At the HSE06 on r2SCAN geometries level, an O atom (bonded to 2 In and 1 Ga; 3.25 Å from the defect) at an O vacancy holding one H (charge -1; as H on metal; the missing O was bonded to 1 In and 2 Ga; nearest metals Ga at 1.6 Å, In at 1.6 Å, Ga at 2.2 Å, In at 3.1 Å and Ga at 3.6 Å) in a-InGaZnO4 (cooling rate 3 K/ps) (remark: such values missed their lab check; a learned potential made the glass; metals trap two of the electrons, and in HSE06 such forms are almost never as stable as charge +1) shows a nuclear quadrupole coupling constant C_Q of ¹⁷O of 5.13 MHz.